Calculated properties

Y2CuSn (space group No. 123) was studied in DFT-PBEsol, where its Debye temperature ΘD from the average sound velocity equals 245.2 K. Within EAM (force field), Co2PdPt5 (space group No. 139) is found to have a Debye temperature ΘD from the average sound velocity of 293.5 K. CoInSb (space group No. 216) was studied in DFT-PBEsol, where its Debye temperature ΘD from the average sound velocity equals 269.4 K. Within hybrid DFT (HSE06), Sc2Ru3Al (space group Cmmm) is found to have a Debye temperature ΘD from the average sound velocity of 424.2 K. Within hybrid DFT (HSE06), HfGaAl2 (space group I4/mmm) is found to have a Debye temperature ΘD from the average sound velocity of 443.9 K. CaMgAg4Se8 (space group No. 82) was studied in DFT-PBEsol, where its Debye temperature ΘD from the average sound velocity equals 162.9 K. PbHfO3 (space group P21/m) was studied in DFT (r2SCAN), where its Debye temperature ΘD from the average sound velocity equals 313.0 K. Ga5PSb4 (space group No. 44) was studied in PET-MAD-S 1.6 (machine-learned potential), where its Debye temperature ΘD from the average sound velocity equals 276.2 K. Within DFT-PBEsol, TaNiAl2 (space group No. 123) is found to have a Debye temperature ΘD from the average sound velocity of 435.2 K. Within DFT-PBEsol, BaCuBiTe3 (space group P21/m) is found to have a Debye temperature ΘD from the average sound velocity of 171.6 K. LaNiZnGe (space group No. 160) was studied in DFT-PBEsol, where its Debye temperature ΘD from the average sound velocity equals 268.8 K. Within DFT-PBEsol, ZrTi2Cu (space group No. 123) is found to have a Debye temperature ΘD from the average sound velocity of 355.0 K. MnIrCoGe (space group No. 216) was studied in DFT-PBEsol, where its Debye temperature ΘD from the average sound velocity equals 351.5 K. SrPbNb2O8 (space group C2/m) was studied in HSE12s, where its Debye temperature ΘD from the average sound velocity equals 300.6 K. La3As2Se (space group No. 71) was studied in DFT-PBEsol, where its Debye temperature ΘD from the average sound velocity equals 279.9 K. CuCoS2 (space group No. 11) was studied in DFT-PBEsol, where its Debye temperature ΘD from the average sound velocity equals 353.6 K. Within GFN1-xTB (tight binding), Ga4AlAs5 (space group No. 82) is found to have a Debye temperature ΘD from the average sound velocity of 273.2 K. Within DFT-PBEsol, LaWN2 (space group No. 123) is found to have a Debye temperature ΘD from the average sound velocity of 476.8 K. Sr2OPo (space group No. 129) was studied in DFT-PBEsol, where its Debye temperature ΘD from the average sound velocity equals 205.1 K. Within hybrid DFT (HSE06), CaSnSeO6 (space group No. 149) is found to have a Debye temperature ΘD from the average sound velocity of 488.9 K. Within PET-OMAD-S (machine-learned potential), Ga2AlP2As (space group No. 44) is found to have a Debye temperature ΘD from the average sound velocity of 386.7 K. BeHgS2 (space group No. 122) was studied in DFT-PBEsol, where its Debye temperature ΘD from the average sound velocity equals 297.6 K. Sc2AlInO6 (space group No. 14) was studied in DFT-PBEsol, where its Debye temperature ΘD from the average sound velocity equals 585.9 K. Within DFT-PBEsol, CaMgPb (space group No. 62) is found to have a Debye temperature ΘD from the average sound velocity of 246.1 K. InAlS2 (space group No. 15) was studied in SG4, where its Debye temperature ΘD from the average sound velocity equals 205.2 K. HfAg2 (space group No. 191) was studied in DFT-PBEsol, where its Debye temperature ΘD from the average sound velocity equals 255.4 K. NbTaAl (space group No. 74) was studied in DFT-PBEsol, where its Debye temperature ΘD from the average sound velocity equals 393.3 K. AuAsO4 (space group No. 15) was studied in DFT-PBEsol (remark: doubtful: it relaxed to a cell whose proportions differ from the given one's by over 8%), where its Debye temperature ΘD from the average sound velocity equals 195.2 K. Within DFT-PBEsol, Ti3Pt3Sn2Si (space group P3m1) is found to have a Debye temperature ΘD from the average sound velocity of 320.4 K. Within PBEsol+D3, Ca4As2HI (space group No. 166) is found to have a Debye temperature ΘD from the average sound velocity of 255.8 K. Within DFT-PBEsol, ZrCu2Ga (space group No. 123) is found to have a Debye temperature ΘD from the average sound velocity of 326.8 K. Within DFT-PBEsol, LuScSe2 (space group P4/mmm) is found to have a Debye temperature ΘD from the average sound velocity of 271.6 K.